Calculated properties

We ran HSE06 on r²SCAN geometries on an O atom (bonded to 1 Ga and 3 Zn; 2.81 Å from the defect) at an O vacancy (charge +2; the missing O was bonded to 1 In, 1 Ga and 2 Zn; nearest metals Zn at 1.8 Å, In at 2.1 Å, Zn at 2.5 Å, Ga at 2.7 Å and Zn at 3.1 Å) in amorphous In-Ga-Zn-O (In:Ga:Zn = 2:1:3) (remark: such values missed their lab check; a learned potential made the glass; includes a lasting rearrangement of the glass) and found that its ¹⁷O quadrupolar coupling constant C_Q is 2.97 MHz. We ran HSE06 on r²SCAN geometries on an O atom (bonded to 2 Ga and 1 Zn at 1.84 to 1.98 Å) (the higher in coupling of 2 such) in am-InGaZnO4 (defect-free, melt-quenched sample 7) (remark: such values missed their lab check; a learned potential made the glass) and found that its ¹⁷O quadrupolar coupling constant C_Q is 6.27 MHz. We ran HSE06 on r²SCAN geometries on an O atom (bonded to 2 Ga and 1 Zn; 3.18 Å from the defect) at an O vacancy (charge +2; the missing O was bonded to 1 In and 2 Ga; nearest metals Ga at 2.4 Å, In at 2.5 Å, Ga at 2.9 Å, Ga at 2.9 Å and Ga at 3.3 Å) in amorphous In-Ga-Zn-O (In:Ga:Zn = 1:4:1) (remark: such values missed their lab check; a learned potential made the glass) and found that its ¹⁷O quadrupolar coupling constant C_Q is 6.11 MHz. When an O atom (bonded to 2 In and 2 Zn; 3.07 Å from the defect) at an O vacancy holding one H (charge +1; as H on metal; the missing O was bonded to 2 In and 2 Zn; nearest metals Zn at 1.9 Å, In at 2.1 Å, In at 2.5 Å, Zn at 3.0 Å and Ga at 3.4 Å) in amorphous In-Ga-Zn-O (In:Ga:Zn = 1:1:2) is calculated with r²SCAN (remark: such values missed their lab check; a learned potential made the glass), the ¹⁷O quadrupolar coupling constant C_Q is -2.29 MHz and the EFG tensor asymmetry is 0.57. We ran r²SCAN on an O atom (bonded to 1 In and 3 Ga; 3.87 Å from the defect) at an O vacancy holding two H (charge 0; as two H on metals; the missing O was bonded to 1 In and 2 Ga; nearest metals Ga at 1.9 Å, In at 2.4 Å, In at 3.1 Å, Ga at 3.3 Å and Ga at 3.4 Å) in amorphous In-Ga oxide (In:Ga = 1:2) (remark: such values missed their lab check; a learned potential made the glass; includes a lasting rearrangement of the glass) and found that its ¹⁷O quadrupolar coupling constant C_Q is -3.10 MHz and its EFG tensor asymmetry is 0.59. We ran LAK on r²SCAN geometries on an O atom (bonded to 2 In and 2 Zn; 3.52 Å from the defect) at an O vacancy (charge 0; the missing O was bonded to 3 In and 1 Zn; nearest metals In at 1.8 Å, Zn at 1.8 Å, In at 2.5 Å, In at 3.1 Å and Zn at 3.6 Å) in amorphous In-Ga-Zn-O (In:Ga:Zn = 4:2:3) (remark: such values missed their lab check; a learned potential made the glass) and found that its ¹⁷O quadrupolar coupling constant C_Q is 2.94 MHz. When an O atom (bonded to 2 In and 2 Zn at 2.06 to 2.28 Å) in amorphous In-Ga-Zn-O (In:Ga:Zn = 5:1:6) (defect-free, melt-quenched sample 3) is calculated with HSE06 on r²SCAN geometries (remark: such values missed their lab check; a learned potential made the glass), the ¹⁷O quadrupolar coupling constant C_Q is -2.51 MHz. We ran HSE06 on r²SCAN geometries on an O atom (bonded to 4 Zn; 3.37 Å from the defect) at an O vacancy holding one H (charge +1; as H on metal; the missing O was bonded to 4 Zn; nearest metals Zn at 1.8 Å, Zn at 1.9 Å, Zn at 1.9 Å, Zn at 2.7 Å and Ga at 3.8 Å) in amorphous gallium zinc oxide with an atomic Ga:Zn ratio of 1:5 (remark: such values missed their lab check; a learned potential made the glass) and found that its ¹⁷O quadrupolar coupling constant C_Q is -2.97 MHz. We ran HSE06 on r²SCAN geometries on an O atom (bonded to 2 In and 2 Zn at 1.87 to 2.18 Å) in amorphous indium zinc oxide with an atomic In:Zn ratio of 1:1 (defect-free, melt-quenched sample 3) (remark: such values missed their lab check; a learned potential made the glass) and found that its ¹⁷O quadrupolar coupling constant C_Q is 1.91 MHz. We ran LAK on r²SCAN geometries on an O atom (bonded to 3 In and 1 Zn; 3.04 Å from the defect) at an O vacancy (charge 0; the missing O was bonded to 2 In and 1 Zn; nearest metals In at 1.3 Å, In at 2.2 Å, Zn at 2.8 Å, Ga at 3.2 Å and In at 3.5 Å) in amorphous In-Ga-Zn-O (In:Ga:Zn = 3:1:1) (remark: such values missed their lab check; a learned potential made the glass; includes a lasting rearrangement of the glass) and found that its ¹⁷O quadrupolar coupling constant C_Q is -2.26 MHz. We ran r²SCAN on an O atom (bonded to 3 In and 1 Ga at 1.84 to 2.53 Å) in amorphous In-Ga-Zn oxide (In:Ga:Zn = 2:1:1) (defect-free, quenched sample 6) (remark: such values missed their lab check; a learned potential made the glass) and found that its ¹⁷O quadrupolar coupling constant C_Q is 3.51 MHz and its EFG tensor asymmetry is 0.29. When an O atom (bonded to 1 In and 3 Zn; 3.76 Å from the defect) at an O vacancy holding two H (charge +2; as one H on metal and a hydroxyl; the missing O was bonded to 1 Ga and 2 Zn; nearest metals Ga at 1.8 Å, Zn at 1.9 Å, Zn at 2.9 Å, Ga at 3.3 Å and Zn at 3.4 Å) in amorphous In-Ga-Zn-O (In:Ga:Zn = 1:1:4) is calculated with LAK on r²SCAN geometries (remark: such values missed their lab check; a learned potential made the glass), the ¹⁷O quadrupolar coupling constant C_Q is 1.56 MHz. When an O atom (bonded to 4 In; to 3 In without the defect; 3.08 Å from the defect) at an O vacancy (charge 0; the missing O was bonded to 4 In; nearest metals In at 1.6 Å, In at 1.8 Å, In at 2.2 Å, In at 2.5 Å and In at 3.6 Å) in amorphous In2O3 is calculated with LAK on r²SCAN geometries (remark: such values missed their lab check; a learned potential made the glass), the ¹⁷O quadrupolar coupling constant C_Q is 2.80 MHz. We ran LAK on r²SCAN geometries on an O atom (bonded to 1 Ga and 2 Zn; to 2 Ga and 2 Zn without the defect; 3.70 Å from the defect) at interstitial H (charge -1; as a hydroxyl; nearest metals Ga at 2.3 Å, Zn at 2.3 Å, Zn at 2.4 Å, Zn at 2.6 Å and Zn at 2.7 Å) in amorphous Ga-Zn oxide (Ga:Zn = 1:2) (remark: such values missed their lab check; a learned potential made the glass; metals trap two of the electrons, and in HSE06 such forms are almost never as stable as charge +1; includes a lasting rearrangement of the glass) and found that its ¹⁷O quadrupolar coupling constant C_Q is 3.03 MHz. We ran HSE06 on r²SCAN geometries on an O atom (bonded to 2 In and 1 Zn; 3.55 Å from the defect) at interstitial H (charge -1; as H on metal; nearest metals In at 1.9 Å, In at 2.0 Å, Ga at 2.8 Å, In at 3.0 Å and In at 3.1 Å) in amorphous In-Ga-Zn-O (In:Ga:Zn = 4:1:1) (remark: such values missed their lab check; a learned potential made the glass; usually not the lowest form at this charge; the sign means little, as η is near 1) and found that its ¹⁷O quadrupolar coupling constant C_Q is 4.38 MHz. We ran LAK on r²SCAN geometries on an O atom (bonded to 1 In and 3 Zn at 1.96 to 2.14 Å) in amorphous indium zinc oxide with an atomic In:Zn ratio of 1:5 (defect-free, melt-quenched sample 1) (remark: such values missed their lab check; a learned potential made the glass) and found that its ¹⁷O quadrupolar coupling constant C_Q is -1.96 MHz. We ran LAK on r²SCAN geometries on an O atom (bonded to 3 Ga at 1.86 to 1.94 Å) in amorphous gallium zinc oxide with an atomic Ga:Zn ratio of 5:1 (defect-free, melt-quenched sample 2) (remark: such values missed their lab check; a learned potential made the glass) and found that its ¹⁷O quadrupolar coupling constant C_Q is 5.87 MHz. We ran r²SCAN on an O atom (bonded to 2 In, 1 Ga and 1 Zn; 3.00 Å from the defect) at an O vacancy holding two H (charge 0; as two H on metals; the missing O was bonded to 1 Ga and 3 Zn; nearest metals Zn at 1.7 Å, Zn at 1.9 Å, Zn at 1.9 Å, Ga at 2.4 Å and In at 3.5 Å) in amorphous In-Ga-Zn-O (In:Ga:Zn = 1:2:1) (remark: such values missed their lab check; a learned potential made the glass; includes a lasting rearrangement of the glass) and found that its ¹⁷O quadrupolar coupling constant C_Q is 2.81 MHz and its EFG tensor asymmetry is 0.50. We ran HSE06 on r²SCAN geometries on an O atom (bonded to 2 In and 1 Ga at 1.85 to 2.16 Å) in amorphous In-Ga-Zn-O (In:Ga:Zn = 2:2:1) (defect-free, melt-quenched sample 2) (remark: such values missed their lab check; a learned potential made the glass) and found that its ¹⁷O quadrupolar coupling constant C_Q is 4.78 MHz. When an O atom (bonded to 2 In, 1 Ga and 1 Zn at 1.98 to 2.28 Å) in amorphous In-Ga-Zn-O (In:Ga:Zn = 2:1:2) (defect-free, melt-quenched sample 4) is calculated with r²SCAN with semicore states (remark: such values missed their lab check; a learned potential made the glass), the ¹⁷O quadrupolar coupling constant C_Q is 3.33 MHz. We ran HSE06 on r²SCAN geometries on an O atom (bonded to 1 In, 1 Ga and 1 Zn; 3.51 Å from the defect) at interstitial H (charge +1; as a hydroxyl; nearest metals Ga at 2.4 Å, Ga at 2.7 Å, In at 2.8 Å, Ga at 3.1 Å and Ga at 3.4 Å) in amorphous In-Ga-Zn-O (In:Ga:Zn = 3:2:1) (remark: such values missed their lab check; a learned potential made the glass) and found that its ¹⁷O quadrupolar coupling constant C_Q is 4.03 MHz. When an O atom (bonded to 1 In and 2 Ga at 1.84 to 2.07 Å) (the higher in coupling of 2 such) in amorphous indium gallium oxide with an atomic In:Ga ratio of 1:5 (defect-free, melt-quenched sample 1) is calculated with r²SCAN with semicore states (remark: such values missed their lab check; a learned potential made the glass), the ¹⁷O quadrupolar coupling constant C_Q is 5.43 MHz. We ran r²SCAN on an O atom (bonded to 4 In; 3.57 Å from the defect) at an O vacancy (charge +2; the missing O was bonded to 4 In; nearest metals In at 2.3 Å, In at 2.4 Å, In at 2.4 Å, In at 2.8 Å and In at 3.4 Å) in amorphous In-Ga-Zn-O (In:Ga:Zn = 10:1:1) (remark: such values missed their lab check; a learned potential made the glass) and found that its ¹⁷O quadrupolar coupling constant C_Q is 1.94 MHz and its EFG tensor asymmetry is 0.75. When an O atom (bonded to 1 In, 1 Ga and 1 Zn; 3.79 Å from the defect) at an O vacancy (charge 0; the missing O was bonded to 1 In and 3 Zn; nearest metals In at 1.7 Å, Zn at 2.0 Å, Zn at 2.3 Å, Zn at 2.5 Å and Zn at 3.4 Å) in amorphous In-Ga-Zn-O (In:Ga:Zn = 3:1:2) is calculated with HSE06 on r²SCAN geometries (remark: such values missed their lab check; a learned potential made the glass; it may ionize in a larger cell), the ¹⁷O quadrupolar coupling constant C_Q is 4.99 MHz. We ran LAK on r²SCAN geometries on an O atom (bonded to 2 Ga and 1 Zn; 3.18 Å from the defect) at an O vacancy (charge +2; the missing O was bonded to 1 Ga and 3 Zn; nearest metals Zn at 2.0 Å, Zn at 2.3 Å, Zn at 2.5 Å, Ga at 3.2 Å and Ga at 3.2 Å) in amorphous gallium zinc oxide with an atomic Ga:Zn ratio of 1:1 (remark: such values missed their lab check; a learned potential made the glass; includes a lasting rearrangement of the glass) and found that its ¹⁷O quadrupolar coupling constant C_Q is 5.15 MHz. When an O atom (bonded to 2 In and 1 Ga at 1.85 to 2.25 Å) in amorphous indium gallium oxide with an atomic In:Ga ratio of 2:1 (defect-free, melt-quenched sample 2) is calculated with LAK on r²SCAN geometries (remark: such values missed their lab check; a learned potential made the glass), the ¹⁷O quadrupolar coupling constant C_Q is -2.38 MHz. When an O atom (bonded to 3 In and 1 Ga; 2.74 Å from the defect) at an O vacancy holding one H (charge -1; as H on metal; the missing O was bonded to 3 In and 1 Ga; nearest metals In at 2.0 Å, Ga at 2.1 Å, In at 2.5 Å, In at 3.3 Å and In at 3.6 Å) in amorphous indium gallium oxide with an atomic In:Ga ratio of 3:1 is calculated with HSE06 on r²SCAN geometries (remark: such values missed their lab check; a learned potential made the glass; it may ionize in a larger cell; metals trap two of the electrons, and in HSE06 such forms are almost never as stable as charge +1; includes a lasting rearrangement of the glass), the ¹⁷O quadrupolar coupling constant C_Q is 1.94 MHz. When an O atom (bonded to 4 Ga; 3.80 Å from the defect) at interstitial H (charge -1; as a hydroxyl; nearest metals Ga at 2.5 Å, Ga at 2.6 Å, Ga at 2.6 Å, Ga at 2.7 Å and Ga at 3.0 Å) in amorphous Ga2O3 is calculated with r²SCAN (remark: such values missed their lab check; a learned potential made the glass; metals trap two of the electrons, and in HSE06 such forms are almost never as stable as charge +1), the ¹⁷O quadrupolar coupling constant C_Q is -1.51 MHz and the EFG tensor asymmetry is 0.80. When an O atom (bonded to 1 Ga and 2 Zn; 3.87 Å from the defect) at interstitial H (charge +1; as a hydroxyl; nearest metals Ga at 2.4 Å, Zn at 2.4 Å, Zn at 2.6 Å, Ga at 3.2 Å and Zn at 3.4 Å) in amorphous In-Ga-Zn-O (In:Ga:Zn = 1:3:6) is calculated with HSE06 on r²SCAN geometries (remark: such values missed their lab check; a learned potential made the glass), the ¹⁷O quadrupolar coupling constant C_Q is 4.23 MHz.